Calculated properties

We ran the study of a defect (r2SCAN+rVV10, against HSE06's band edges) on a Na$_{\mathrm{i}}$ center in cubic MgHg$_{3}$Se$_{4}$ (P$\bar{4}$3m) and found that its defect formation energy E$_{f}$ (E$_{F}$ at midgap, most favorable chemical potentials) is -0.11 eV and its interstitial formation energy at mid-gap (elemental reference) is -1.89 eV. We ran band alignment in G0W0 (on r2SCAN's bands) on the (010) face of monoclinic KSbCl$_{4}$ (P2/c) and found that its G0W0 ionization potential is 8.25 eV and its one-shot GW electron affinity at the most stable facet is 2.98 eV. When a v$_{\mathrm{Se}}^{0}$ center in orthorhombic BiAlSe$_{3}$ (Ama2) (Se-rich regime) is calculated with r2SCAN+D4, the ΔE$_{f}$ is 2.68 eV. We ran HSE06 hybrid DFT on BaAlH5 (Pna21) and found that its calculated E$_{gap}$ is 3.65 eV.